Calculated properties

When Gd2Co5Si8 in P-3m1 is calculated with PBE+U, the lattice parameter along the a axis is 3.886 Å and the unit-cell parameter c is 16.30 Å.
We ran PBEsol on In3Cu5O4 in Pm and found that its lattice parameter along the a axis is 5.192 Å, its lattice parameter b is 6.625 Å, its unit-cell parameter c is 5.687 Å, its mass density is 6.596 g cm⁻³, its mean nearest-neighbour distance is 1.947 Å and its β (conventional cell) is 110.8 degrees.
We ran PBE on FeCo<sub>9</sub> in Amm2 (P = 1.5 GPa) and found that its lattice parameter along the a axis is 4.051 Å, its lattice parameter b is 2.492 Å, its unit-cell parameter c is 21.55 Å, its mass density is 8.951 g cm⁻³, its mean nearest-neighbour distance is 2.476 Å and its d<sub>min</sub>(Fe–first shell) is 2.489 Å.
We ran PBE+U on Rb3Mg2NiF9 in P63/mmc and found that its lattice parameter along the a axis is 5.934 Å and its unit-cell parameter c is 14.41 Å.
When HfSnGeSiO<sub>8</sub> in Pmmm is calculated with PBEsol, the lattice parameter along the a axis is 3.001 Å, the lattice parameter b is 6.512 Å, the unit-cell parameter c is 6.564 Å, the mass density is 6.807 g cm⁻³ and the mean nearest-neighbour distance is 1.928 Å.
When InScZnO4 in R3m (-2% uniaxial strain along [11-20]) is calculated with LDA, the lattice parameter along the a axis is 3.383 Å, the unit-cell parameter c is 26.20 Å, the mass density is 5.637 g cm⁻³, the mean nearest-neighbour distance is 2.003 Å, the d<sub>min</sub>(Sc–first shell) is 1.936 Å and the longest Sc bond length in the first coordination shell is 2.116 Å.
When Co<sub>7</sub>Pd<sub>3</sub> in P3m1 (ε_[1-100] = -0.5%, uniaxial) is calculated with PBE, the lattice parameter along the a axis is 2.614 Å, the unit-cell parameter c is 20.86 Å, the mass density is 9.807 g cm⁻³, the mean nearest-neighbour distance is 2.506 Å, the d<sub>min</sub>(Co–first shell) is 2.423 Å and the longest Co bond length in the first coordination shell is 2.672 Å.
We ran r2SCAN on In<sub>2</sub>AsSb in P3m1 and found that its lattice parameter along the a axis is 4.468 Å, its unit-cell parameter c is 7.364 Å, its mass density is 5.560 g cm⁻³ and its mean nearest-neighbour distance is 2.700 Å.